| formula | case | theory | Nb-centred 5s character of the orbital holding the additional electron in the structurally relaxed anion [%] | added-electron orbital character not attributable to occupied free-atom shells (geometry-optimized anion) [%] | r_rms (added-electron orbital, anion at its optimized geometry) [angstrom] |
|---|---|---|---|---|---|
| gaseous Nb(NtBu) | name: (tert-butylimido)niobium | ωB97M-V//ωB97X-D3(BJ) | 85 | 10 | 2.6 |